1. Ni<sub>4</sub>CuAl<sub>5</sub> (P4/mmm, #123): optB88-vdW density of states within about 0.2 eV of the Fermi level 0.361 states/eV per atom
2. In<sub>5</sub>GaS<sub>8</sub> (I-4, #82), neutral vacancy on the S sublattice (next to 4 In), supercell size: 28 atoms, reference: pure elements: rev-vdW-DF2 (remark: doubtful: it includes the strain energy of another functional's geometry) formation energy 1.18 eV
3. MoIrSi (Pnma, #62), neutral vacancy on the Ir sublattice, supercell size: 24 atoms, reference: pure elements: MACE-MPA-0 (machine-learned potential) formation energy 2.11 eV
4. Mg<sub>3</sub>ZrPd<sub>4</sub> (P4/mmm, #123), neutral Zr-on-Pd antisite (8-fold site), supercell size: 32 atoms: r²SCAN mean outward shift of the defect site's first shell of neighbours 0.171 Å, largest shift of a host atom 0.218 Å
5. HfW<sub>4</sub>O<sub>12</sub> (I4/mmm, #139), Nb-for-W substitution, sublattice concentration 1/16: r²SCAN lattice constant a 7.611 Å, lattice constant c 7.289 Å, mean distance from the doped site to its 6 nearest neighbours 1.983 Å, change in volume per atom 0.239 %
6. Fe<sub>2</sub>Pt<sub>5</sub>Ni<sub>3</sub> (P4/mmm, #123), Ir-for-Pt substitution (site 2 of 3), 10% Ir doping: GGA-PBEsol density of states within about 0.4 eV of the Fermi level 1.292 states/eV per atom, spin polarisation near the Fermi level -4.93 %, net spin moment of the cell 12.1 μB, largest spin moment on one atom 2.880 μB
7. In5Ga3Te8 (I4/mmm), neutral Ga vacancy (site 2 of 2), 32-atom cell, from the pure elements: PET-OMat-S (machine-learned potential) formation energy 0.32 eV
8. Mg2Au3Ag4 (C2/m), (100) surface, 8.7 Å film: r²SCAN work function 3.98 eV